First-principles data

According to r2SCAN+D3(BJ), C16H4Cl4N4 in P-1 (-0.5% biaxial strain in the (001) plane) has a longest distance from N to its first shell of neighbours of 1.382 Å and a strain normal to the (001) plane of 0.947 %. According to r2SCAN+D3(BJ), C4H5N3O5 in P-1 (-1.2% biaxial strain in the (001) plane) has a longest distance from N to its first shell of neighbours of 1.353 Å. At the HSE06+D3 level, C14H8N2Se3 in Pca2_1 (at 2 GPa) shows a longest distance from N to its first shell of neighbours of 1.324 Å and a change in volume of -12.06 %. At the DFT-r2SCAN level, In5N2Sb3 in Imm2 (-1.6% uniaxial strain along [010]) shows a longest distance from N to its first shell of neighbours of 2.229 Å and a mean transverse strain of 0.858 %. At the DFT-r2SCAN level, zirconium nitride (Zr4N3) in Cmmm shows a longest distance from N to its first shell of neighbours of 2.300 Å. According to DFT-r2SCAN, dimanganese nitride (Mn2N) in Pnnm (+2% biaxial strain in the (001) plane) has a longest distance from N to its first shell of neighbours of 2.022 Å and a strain normal to the (001) plane of -0.817 %. According to DFT-r2SCAN, Y6N5F in C2/m (-2% biaxial strain in the (001) plane) has a longest distance from N to its first shell of neighbours of 2.446 Å and a strain normal to the (001) plane of 1.122 %.